DFT results

the reaction AlH(CH3)2Cl* + Rh(CO)2* → Al(CH3)2Cl* + RhH(CO)2* on Al/Rh-terminated RhAl(110) was studied in optB88-vdW//rev-vdW-DF2 (remark: this method puts whole depositions too far uphill; a bond is so stretched that an adsorbate may be little more than its pieces), where its reaction energy for separately adsorbed reactants and products equals 0.37 eV. Si-for-Ti substitution in amorphous Ti42Si8N50 (mean over sites) was studied in r2SCAN (remark: not checked against measurements; a learned potential made the glass), where its E_sub (vs. bulk Si and bulk Ti) equals 1.98 eV. An O vacancy holding one H (charge 0; as H on metal; the missing O was bonded to 1 In and 2 Zn; nearest metals In at 1.7 Å, Zn at 2.2 Å, Zn at 2.5 Å, Zn at 2.6 Å and Zn at 3.1 Å) in amorphous In-Zn oxide (In:Zn = 1:5) was studied in r2SCAN (remark: not checked against measurements; a learned potential made the glass; this form is never the stable one in HSE06), where its root-mean-square width of the entire electron spin resonance spectrum arising from indium, gallium and hydrogen hyperfine interactions equals 426.4 mT, its standard deviation of the full EPR spectrum due to In, Ga and H hyperfine splittings excluding the largest-contributing nucleus equals 2.6 mT and its PR_spin (fraction of cell, ≈150 atoms) equals 0.048. Within PBE0-D3(BJ)//ωB97X-D3(BJ), gaseous Ru(C6H6)2 (name: bis(benzene)ruthenium) (remark: not checked against measurements; the ion is at best metastable; a dipole-bound anion wouldn't show in this basis) is found to have an adiabatic EA (anion rearranges during geometry optimization) of 0.00 eV. The exchange of a host Si atom with a neighboring Si vacancy in dinickel silicide (Ni2Si) (Pnma) (3.11 Å jump with fractional vector -0.5, 0, 0.27) was studied in LAK + a wind-force scattering model (remark: the same calculation in r2SCAN missed its lab check; may depend on the cell's size; its sign is often wrong in transition metals), where its electromigration wind-force coefficient K, Z*_wind × ρ, with j parallel to the jump vector (negative = force in the direction of electron flow) equals 122 uOhm cm. An O atom (bonded to 1 Ga and 3 Zn; 2.96 Å from the defect) at an O vacancy (charge +2; the missing O was bonded to 1 In, 1 Ga and 2 Zn; nearest metals Zn at 2.6 Å, Zn at 2.9 Å, Ga at 3.1 Å, In at 3.1 Å and In at 3.4 Å) in amorphous In-Ga-Zn oxide (In:Ga:Zn = 3:1:2) was studied in r2SCAN (remark: not checked against measurements; a learned potential made the glass; includes a lasting rearrangement of the glass; without the cell's charged background, about 0.2 eV higher per unit of positive charge; with the core hole its sign may differ), where its initial-state ΔBE(O 1s) vs. the O mean in the defect-free film equals 0.01 eV and its initial-state ΔBE(O 1s) vs. the same atom without the defect equals 0.22 eV. polar orthorhombic (Pca21) HfO2 with N on 3.12% of the anion sites and compensating vacancies on 1.56% of the O sites ((001) film at +2% biaxial strain, Hf32O61N2 cell) was studied in r2SCAN+rVV10 (remark: not checked against measurements), where its a-axis lattice parameter equals 5.332 Å, its lattice constant b equals 5.120 Å and its cell length c equals 5.005 Å. Within RPBE + harmonic transition-state theory on rescaled r2SCAN geometries and vibrations, interstitial H (H(i)) diffusion in dimolybdenum carbide (Mo2C) (Pbcn) (no tunneling, in the slowest direction, along [100]) (remark: not checked against measurements) is found to have a log10 of the diffusion coefficient in m²/s at 100 °C of -20.7, a log10 of the diffusion coefficient in m²/s at 400 °C of -14.1, a log10 of the diffusion coefficient in m²/s at 800 °C of -11.2, an effective activation energy of diffusivity, −kB d(ln D)/d(1/T), at 400 °C of 1.07 eV and a log10 of the diffusion pre-exponential factor D0 (m²/s) at 400 °C of -6.1. an unsupported (110) nanosheet comprising 8 cationic layers of c-ZrO2 (Fm-3m) (with 3 H2O taken up on each face per 36 Å² cell) was studied in r2SCAN+rVV10 (remark: not checked against measurements; the film left that phase as it relaxed, and what it became depends on the search), where its layer-averaged cation Bader charge (cation layer 1 from the surface, mean of top and bottom) equals 2.69 e, its layer-averaged cation Bader charge (cation layer 2 from the surface, mean of top and bottom) equals 2.69 e, its layer-averaged cation Bader charge (cation layer 3 from the surface, mean of top and bottom) equals 2.68 e and its layer-averaged cation Bader charge (cation layer 4 from the surface, mean of top and bottom) equals 2.68 e. Within DD-PBE0 on HSE06 geometries, the F interstitial adjacent to the O interstitial in silicon (Si) (charge 0, spin 1/2, about Cs symmetry, nucleus: Si with 4 Si at 2.35 to 2.37 Å, 3.16 Å from the atom with the most spin, mean of 2 alike) (remark: this charge is never the stable one; the isotropic part lacks core polarization) is found to have a Si-29 contact hyperfine constant of -35.8 MHz and an anisotropic HF interaction constant b for ²⁹Si (defined by A∥ = a + 2b) of 1.12 MHz. Within rev-vdW-DF2, the surface step N2H4* + Cl* → NH2NH* + HCl* on an Ru(0001) slab carrying 6.9 preadsorbed Cl atoms per nm² (1.02 nm² cell) (remark: the barrier may be too high, as the path starts above the reactants' lowest state) is found to have a stretched N-H bond length in the TS geometry (bond breaking) of 2.26 Å, a d(H–Cl) at the transition state for the incipient bond of 1.30 Å, a ν_imag of the transition state (magnitude, slab frozen) of 268 cm^-1, a net charge on the adsorbate at the saddle point (Bader partitioning) of -0.17 e and a ΔE_ZPE‡ for the forward reaction of -0.20 eV. The exchange of a host Mo atom with a neighboring Mo vacancy in trimolybdenum silicide (Mo3Si) (Pm-3n) (2.99 Å jump with fractional vector 0.5, 0.25, -0.25) was studied in RPBE + a wind-force scattering model (remark: the same calculation in r2SCAN missed its lab check; its sign is often wrong in transition metals), where its electromigration wind-force coefficient K, Z*_wind × ρ, with j parallel to the jump vector (negative = force in the direction of electron flow) equals -81 uOhm cm. An O atom (bonded to 2 Ga and 1 Zn; 3.16 Å from the defect) at an O vacancy (charge 0; the missing O was bonded to 1 In and 3 Zn; nearest metals In at 1.4 Å, Zn at 1.7 Å, Zn at 2.1 Å, Zn at 2.4 Å and Ga at 3.7 Å) in a-InGaZnO4 cooled at a rate of 270 × 10¹² K/s was studied in r2SCAN (remark: such values missed their lab check; a learned potential made the glass; the sign means little, as η is near 1), where its ¹⁷O quadrupole coupling constant (C_Q) equals -2.43 MHz and its EFG tensor asymmetry equals 0.92. Chevrel phase Mo6CdS8 (r2SCAN structure) was studied in r2SCAN + SOC, where its vF (Fermi-surface average) equals 1.81 ×10⁵ m/s. an isolated system of one neutral magnesium atom and one neutral bromine atom (lowest electronic state found, head-on collision, by centre-of-mass energy) was studied in scalar-relativistic ωB97M-V (remark: not checked against measurements), where its internuclear separation at closest approach for E = 3000 eV equals 0.3121 Å. Within RPBE, the H interstitial in rhodium (Rh) (in the lowest form on its migration path) (remark: the same calculation in PBEsol missed its lab check) is found to have an elastic dipole P, with Pij = P δij (positive for expansion of the host) of 3.8 eV. Within CCSD(T)//ωB97X-D3(BJ), the gas-phase dissociative ionization e⁻ + PHMe2 → PHMe + CH3⁺ + 2 e⁻ (remark: not checked against measurements) is found to have a thermochemical reaction threshold ΔE(0 K) of 12.85 eV. An O atom (bonded to 3 In and 1 Zn; 2.65 Å from the defect) at interstitial H (charge +1; as a hydroxyl; nearest metals Zn at 2.3 Å, In at 2.6 Å, In at 2.7 Å, In at 2.9 Å and In at 2.9 Å) in amorphous oxide with a metal composition of In:Ga:Zn = 2:1:1 was studied in HSE06 on r2SCAN geometries (remark: such values missed their lab check; a learned potential made the glass), where its ¹⁷O quadrupole coupling constant (C_Q) equals -2.08 MHz. Within ωB97M-V//ωB97X-D3(BJ), gaseous MoCl4(OtBu) (name: (tert-butoxo)tetrachloromolybdenum) is found to have a Mo 4d AO contribution to the excess-electron MO (optimized anion) of 65 %, a Cl 3p AO contribution to the excess-electron MO (optimized anion) of 20 %, an O 2p AO contribution to the excess-electron MO (optimized anion) of 8 %, a portion of the geometry-optimised anion's extra-electron orbital falling outside the shells occupied in the free atoms of 4 % and an RMS radius of the excess-electron orbital in the relaxed anion of 1.6 Å. A Zn atom (neighbours O at 1.96, 2.00 and 2.12 Å; H at 1.57 Å; nearest metal Zn at 2.73 Å; 1.57 Å from the defect) at an O vacancy holding two H (charge 0; as two H on metals; the missing O was bonded to 1 Ga and 3 Zn; nearest metals Zn at 2.0 Å, Zn at 2.1 Å, Ga at 2.6 Å, Zn at 2.8 Å and Zn at 3.3 Å) in amorphous oxide with a metal composition of In:Ga:Zn = 1:3:6 was studied in HSE06 on r2SCAN geometries (remark: such values missed their lab check; a learned potential made the glass), where its C_Q (e²qQ/h) of ⁶⁷Zn equals -33.6 MHz and its EFG tensor asymmetry equals 0.58. Within LDA, polar orthorhombic (Pca21) HfO2 with In on 12.5% of the cation sites and Nb on 12.5% of the cation sites (stress-free, one quasi-random Hf24In4Nb4O64 cell, single domain, axis 1 the long one and 3 along the polarization as counted from fluorite) (remark: not checked against measurements) is found to have an elastic stiffness C11 of 378 GPa, an elastic stiffness C22 of 394 GPa, an elastic stiffness C33 of 379 GPa, an elastic stiffness C23 of 136 GPa, an elastic stiffness C13 of 116 GPa and an elastic stiffness C12 of 155 GPa. Within r2SCAN+rVV10, an N atom (bonded to 2 C and Al) of intact adsorbed Al(NMe2)3 on bare (110) face of RuAl (coverage 1.00 per nm²) is found to have a d(N–C) of 1.43 Å, a d(N–Al) of 1.90 Å and a perpendicular height above the outermost heavy atom of the adsorbate-free substrate of 3.1 Å. the aqueous cleavage of the B-O bond of B(OH)2-OPO(OH)2 (a cluster model of borophosphosilicate glass) by HF (3 further explicit waters, etchant at 1 mol/L, associative path) was studied in ωB97M-V/SMD//B3LYP-D4 (remark: this method missed its lab check), where its complexation free energy at 25 °C (reactant complex minus separated reactants) equals -2.9 kJ/mol, its ΔG_TS1 referenced to the separate reactants (B–F bond making and H transfer, T = 25 °C) equals 28.0 kJ/mol, its free energy of the adduct intermediate relative to the isolated reactants at 25 °C equals -14.9 kJ/mol, its ΔG(isolated reactants → transition state 2) for cleavage of the B–O bond at 25 °C equals -0.1 kJ/mol and its Gibbs free energy of the product complex relative to the separated reactants at 25 °C equals -14.3 kJ/mol. the gas-phase dissociative electron attachment e⁻ + NiCl2(OMe2) → NiCl2⁻ + Me2O was studied in ωB97M-V//ωB97X-D3(BJ) (remark: not checked against measurements), where its thermochemical reaction threshold ΔE(0 K) equals -2.05 eV.